Simulation summary

PbMgHgF6 in P-31c by r²SCAN shifted to the HSE06 gap -> RI (long-wavelength limit) 1.64, electronic part of the relative permittivity (εel) 2.70, real part of the complex refractive index at 589 nm 1.67, long-wavelength birefringence 0.026, Δn at 589 nm 0.026, νd 33
Mg2CoNb2O8 in C2/c by r²SCAN+U shifted to the HSE06 gap -> RI (long-wavelength limit) 2.09, electronic part of the relative permittivity (εel) 4.37, real part of the complex refractive index at 589 nm 2.15, long-wavelength birefringence 0.063, Δn at 589 nm 0.067, νd 26